HfCrN (space group Cmmm), applied [100]–[001] shear of +3.38%; GGA-PBE; mean distance to the nearest neighbour 2.036 Å; shortest distance from Hf to its first shell of neighbours 2.220 Å; longest distance from Hf to its first shell of neighbours 2.224 Å
Mo2SSe3 (space group P2/m), applied [010]–[001] shear of +4.5%; r2SCAN+D3(BJ); mean distance to the nearest neighbour 2.461 Å; shortest distance from Se to its first shell of neighbours 2.517 Å; longest distance from Se to its first shell of neighbours 2.533 Å
SnSi4Ge5 (space group Cm), +3.6% equibiaxial strain in (010), other strain components zero; GGA-PBE; mean distance to the nearest neighbour 2.506 Å; shortest distance from Ge to its first shell of neighbours 2.482 Å; longest distance from Ge to its first shell of neighbours 2.735 Å
Zn2PBr (space group R3m), +2% equibiaxial strain in (0001), other strain components zero; PBE+D3(BJ); mean distance to the nearest neighbour 2.382 Å; shortest distance from Br to its first shell of neighbours 2.666 Å; longest distance from Br to its first shell of neighbours 2.666 Å
LaScHf2O7 (space group C2), in the unit cell of YScHf2O7; GGA-PBEsol; mean distance to the nearest neighbour 1.995 Å; mean distance from the La site to its 6 nearest neighbours 2.370 Å
In5PSb4 (space group R3m), applied [0001]–[1-100] shear of +2.25%; GGA-PBE; mean distance to the nearest neighbour 2.779 Å; shortest distance from P to its first shell of neighbours 2.591 Å; longest distance from P to its first shell of neighbours 2.753 Å
Ti3ZrO8 (space group Cmmm), on the lattice of Hf3ZrO8; r²SCAN; mean distance to the nearest neighbour 2.161 Å; mean distance from the Ti site to its 8 nearest neighbours 2.170 Å
W3MoSe4Te4 (space group Pm), applied [001]–[010] shear of +2.4%; r2SCAN+rVV10; mean distance to the nearest neighbour 2.610 Å; shortest distance from Te to its first shell of neighbours 2.689 Å; longest distance from Te to its first shell of neighbours 2.819 Å
Sr2NiWO6 (space group Fm-3m), on the lattice of Ba2NiWO6; r²SCAN; mean distance to the nearest neighbour 2.139 Å; mean distance from the Sr site to its 12 nearest neighbours 2.857 Å
ScYGaN3 (space group C2/c), in the unit cell of ScInGaN3; GGA-PBE; mean distance to the nearest neighbour 2.172 Å; mean distance from the Y site to its 6 nearest neighbours 2.312 Å
TaAg3 (space group Pm-3m), in the unit cell of TaIr3; GGA-PBE; mean distance to the nearest neighbour 2.775 Å; mean distance from the Ag site to its 12 nearest neighbours 2.775 Å
SbTe4 (space group P4/mcc), in the unit cell of NbTe4; GGA-PBEsol; mean distance to the nearest neighbour 2.909 Å; mean distance from the Sb site to its 8 nearest neighbours 3.182 Å
Ce2SnS5 (space group Pbam), +1% equibiaxial strain in (100), other strain components zero; DFT-LDA; mean distance to the nearest neighbour 2.663 Å; shortest distance from S to its first shell of neighbours 2.582 Å; longest distance from S to its first shell of neighbours 2.779 Å
Mn3PtN (space group R-3m), +3% biaxial strain in the (10-10) plane, other dimensions held; GGA-PBEsol; mean distance to the nearest neighbour 2.091 Å; shortest distance from Pt to its first shell of neighbours 2.716 Å; longest distance from Pt to its first shell of neighbours 2.777 Å
platinum diselenide, 2D sheet, uniaxial strain of +0.5% in the sheet plane, transverse to the shortest primitive vector; r²SCAN; mean distance to the nearest neighbour 2.512 Å; height between the outermost atoms 2.630 Å; shortest distance from Se to its first shell of neighbours 2.512 Å; longest distance from Se to its first shell of neighbours 2.516 Å; transverse strain in the plane -0.145 %
silicon dioxide (space group P6422), uniaxial [1-100] strain of +2.4%, laterally clamped; GGA-PBE; mean distance to the nearest neighbour 1.632 Å; shortest distance from O to its first shell of neighbours 1.629 Å; longest distance from O to its first shell of neighbours 1.634 Å
titanium diselenide, 2D sheet, biaxial strain ε_∥ = +3%; GGA-PBEsol; mean distance to the nearest neighbour 2.551 Å; height between the outermost atoms 3.015 Å; shortest distance from Se to its first shell of neighbours 2.551 Å; longest distance from Se to its first shell of neighbours 2.551 Å
InAlPAs (space group R3m), +2.25% shear strain between [1-100] and [0001]; GGA-PBE; mean distance to the nearest neighbour 2.496 Å; shortest distance from P to its first shell of neighbours 2.470 Å; longest distance from P to its first shell of neighbours 2.580 Å
zinc telluride (space group P63/mmc), in the unit cell of MnTe; GGA-PBE; mean distance to the nearest neighbour 2.868 Å; mean distance from the Zn site to its 8 nearest neighbours 2.957 Å
MgZnSnSe4 (space group I-4), applied [001]–[100] shear of +2.25%; GGA-PBEsol; mean distance to the nearest neighbour 2.482 Å; shortest distance from Sn to its first shell of neighbours 2.551 Å; longest distance from Sn to its first shell of neighbours 2.560 Å
AlBiFe2O6 (space group R3), in the unit cell of TiBiFe2O6; GGA-PBEsol; mean distance to the nearest neighbour 1.982 Å; mean distance from the Al site to its 6 nearest neighbours 1.965 Å
SnGeO4 (space group P21/c), +1% equibiaxial strain in (001), other strain components zero; GGA-PBE; mean distance to the nearest neighbour 1.944 Å; shortest distance from Ge to its first shell of neighbours 1.900 Å; longest distance from Ge to its first shell of neighbours 2.012 Å
Os6Al2C (space group P4/mmm), in the unit cell of Fe6Al2C; GGA-PBEsol; mean distance to the nearest neighbour 2.146 Å; mean distance from the Os site to its first shell of neighbours 2.410 Å
Ag3CuPd2Sn2 (space group Amm2), in the unit cell of Ag3CuNi2Sn2; GGA-PBEsol; mean distance to the nearest neighbour 2.725 Å; mean distance from the Pd site to its 12 nearest neighbours 2.805 Å